First-principles data

formula; space group; theory; states at the Fermi level per eV per atom of its element (Zn 3d); states at the Fermi level per eV per atom of its element (Cr 3d); states at the Fermi level per eV per atom of its element (Sn 5s); states at the Fermi level per eV per atom of its element (Sn 5p); states at the Fermi level per eV per atom of its element (Se 4p)
orthorhombic ZnCrSnSe₄; Imma; DFT (r2SCAN); 0.005; 0.90; 0.37; 0.050; 0.25